Calculated properties

- a-InGaO (In:Ga = 1:1), O atom (bonded to 1 In and 2 Ga; 3.25 Å from the defect) at interstitial H (charge +1; as a hydroxyl; nearest metals In at 2.6 Å, In at 2.7 Å, Ga at 2.8 Å, In at 2.8 Å and Ga at 2.9 Å): r2SCAN meta-GGA (remark: not checked against measurements; a learned potential made the glass; without the cell's charged background, about 0.2 eV higher per unit of positive charge; with the core hole its sign may differ) initial-state O 1s binding-energy shift (relative to its element's mean in the defect-free film) -0.05 eV, initial-state O 1s binding-energy shift (relative to the same atom without the defect) 0.03 eV
- amorphous oxide with a metal composition of In:Ga:Zn = 1:1:2, O atom (bonded to 1 Ga and 2 Zn; to 1 In, 1 Ga and 2 Zn without the defect; 2.70 Å from the defect) at an O vacancy holding two H (charge 0; as two H on metals; the missing O was bonded to 3 In and 1 Zn; nearest metals In at 2.1 Å, Zn at 2.3 Å, In at 2.5 Å, In at 2.6 Å and Zn at 3.4 Å): r2SCAN meta-GGA (remark: not checked against measurements; a learned potential made the glass; includes a lasting rearrangement of the glass; with the core hole its sign may differ) initial-state O 1s binding-energy shift (relative to its element's mean in the defect-free film) 0.38 eV, initial-state O 1s binding-energy shift (relative to the same atom without the defect) 0.12 eV
- amorphous InGaZnO4, O atom (bonded to 2 In, 1 Ga and 1 Zn; 3.26 Å from the defect) (the lower in shift of 2 such) at an O vacancy holding two H (charge +2; as one H on metal and a hydroxyl; the missing O was bonded to 1 Ga and 3 Zn; nearest metals Zn at 1.8 Å, Zn at 1.9 Å, Zn at 2.7 Å, Ga at 3.1 Å and In at 3.4 Å): r2SCAN meta-GGA (remark: not checked against measurements; a learned potential made the glass; without the cell's charged background, about 0.2 eV higher per unit of positive charge; with the core hole its sign may differ) initial-state O 1s binding-energy shift (relative to its element's mean in the defect-free film) 0.08 eV, initial-state O 1s binding-energy shift (relative to the same atom without the defect) -0.03 eV
- amorphous In-Zn oxide (In:Zn = 1:5), O atom (bonded to 1 In and 3 Zn; 3.60 Å from the defect) at an O vacancy (charge +2; the missing O was bonded to 2 In and 2 Zn; nearest metals In at 1.8 Å, Zn at 2.2 Å, Zn at 2.5 Å, In at 2.9 Å and Zn at 3.2 Å): r2SCAN meta-GGA (remark: not checked against measurements; a learned potential made the glass; without the cell's charged background, about 0.2 eV higher per unit of positive charge; with the core hole its sign may differ) initial-state O 1s binding-energy shift (relative to its element's mean in the defect-free film) -0.59 eV, initial-state O 1s binding-energy shift (relative to the same atom without the defect) 0.02 eV
- amorphous Ga2O3, O atom (bonded to 3 Ga; 2.80 Å from the defect) at an O vacancy holding two H (charge +2; as one H on metal and a hydroxyl; the missing O was bonded to 3 Ga; nearest metals Ga at 1.8 Å, Ga at 1.9 Å, Ga at 2.4 Å, Ga at 3.1 Å and Ga at 3.5 Å): r2SCAN meta-GGA (remark: not checked against measurements; a learned potential made the glass; without the cell's charged background, about 0.2 eV higher per unit of positive charge; with the core hole its sign may differ) initial-state O 1s binding-energy shift (relative to its element's mean in the defect-free film) 0.01 eV, initial-state O 1s binding-energy shift (relative to the same atom without the defect) -0.25 eV
- amorphous oxide with a metal composition of In:Ga:Zn = 2:1:2, O atom (bonded to 2 In and 1 Ga; to 3 In and 1 Ga without the defect; 2.14 Å from the defect) at an O vacancy (charge +2; the missing O was bonded to 1 Ga and 3 Zn; nearest metals Ga at 2.1 Å, Zn at 2.2 Å, Zn at 2.3 Å, Zn at 2.7 Å and Zn at 3.2 Å): r2SCAN meta-GGA (remark: not checked against measurements; a learned potential made the glass; includes a lasting rearrangement of the glass; without the cell's charged background, about 0.2 eV higher per unit of positive charge; with the core hole its sign may differ) initial-state O 1s binding-energy shift (relative to its element's mean in the defect-free film) 0.15 eV, initial-state O 1s binding-energy shift (relative to the same atom without the defect) 0.30 eV
- amorphous oxide with a metal composition of In:Ga:Zn = 5:1:3, O atom (bonded to 3 In and 1 Zn; 3.74 Å from the defect) at an O vacancy (charge +2; the missing O was bonded to 2 In and 2 Zn; nearest metals Zn at 2.3 Å, In at 2.6 Å, Zn at 2.8 Å, In at 2.8 Å and Ga at 3.1 Å): r2SCAN meta-GGA (remark: not checked against measurements; a learned potential made the glass; includes a lasting rearrangement of the glass; without the cell's charged background, about 0.2 eV higher per unit of positive charge; with the core hole its sign may differ) initial-state O 1s binding-energy shift (relative to its element's mean in the defect-free film) 0.54 eV, initial-state O 1s binding-energy shift (relative to the same atom without the defect) 0.12 eV
- a-SiO2/a-InGaZnO4 stack (model 2), model's only O atom bonded to two Ga and one In in the amorphous InGaZnO4 in a stack: PBEsol on HSE06 geometries (remark: atoms' shifts narrowly missed their lab check; one small model of the interface) initial-state O 1s binding-energy shift (relative to the mean line inside the amorphous InGaZnO4) -0.41 eV
- a-GaZnO (Ga:Zn = 1:1), O atom (bonded to 1 Ga and 2 Zn; 2.97 Å from the defect) (the higher in shift of 2 such) at an O vacancy holding one H (charge +1; as H on metal; the missing O was bonded to 2 Ga and 2 Zn; nearest metals Zn at 1.8 Å, Zn at 2.0 Å, Ga at 2.5 Å, Zn at 3.0 Å and Ga at 3.0 Å): r2SCAN meta-GGA (remark: not checked against measurements; a learned potential made the glass; without the cell's charged background, about 0.2 eV higher per unit of positive charge; with the core hole its sign may differ) initial-state O 1s binding-energy shift (relative to its element's mean in the defect-free film) -0.21 eV, initial-state O 1s binding-energy shift (relative to the same atom without the defect) 0.17 eV
- amorphous oxide with a metal composition of In:Ga:Zn = 2:1:1, O atom (bonded to 1 Ga and 3 Zn; 3.33 Å from the defect) at an O vacancy holding two H (charge +2; as one H on metal and a hydroxyl; the missing O was bonded to 2 Ga and 1 Zn; nearest metals Ga at 1.8 Å, Ga at 1.9 Å, Zn at 2.1 Å, Ga at 2.5 Å and Ga at 3.7 Å): r2SCAN meta-GGA (remark: not checked against measurements; a learned potential made the glass; without the cell's charged background, about 0.2 eV higher per unit of positive charge; with the core hole its sign may differ) initial-state O 1s binding-energy shift (relative to its element's mean in the defect-free film) 0.08 eV, initial-state O 1s binding-energy shift (relative to the same atom without the defect) -0.01 eV
- amorphous oxide with a metal composition of In:Ga:Zn = 4:2:3, O atom (bonded to 1 In, 1 Ga and 1 Zn; 3.47 Å from the defect) at interstitial H (charge +1; as a hydroxyl; nearest metals Zn at 2.5 Å, In at 2.6 Å, In at 2.9 Å, In at 3.1 Å and Ga at 3.2 Å): r2SCAN meta-GGA (remark: not checked against measurements; a learned potential made the glass; without the cell's charged background, about 0.2 eV higher per unit of positive charge; with the core hole its sign may differ) initial-state O 1s binding-energy shift (relative to its element's mean in the defect-free film) 0.39 eV, initial-state O 1s binding-energy shift (relative to the same atom without the defect) 0.22 eV
- amorphous In-Zn oxide (In:Zn = 1:3), O atom (bonded to 1 In and 3 Zn; 3.68 Å from the defect) at interstitial H (charge +1; as a hydroxyl; nearest metals Zn at 2.4 Å, Zn at 2.4 Å, Zn at 2.5 Å, Zn at 2.9 Å and Zn at 2.9 Å): r2SCAN meta-GGA (remark: not checked against measurements; a learned potential made the glass; without the cell's charged background, about 0.2 eV higher per unit of positive charge; with the core hole its sign may differ) initial-state O 1s binding-energy shift (relative to its element's mean in the defect-free film) -0.03 eV, initial-state O 1s binding-energy shift (relative to the same atom without the defect) 0.04 eV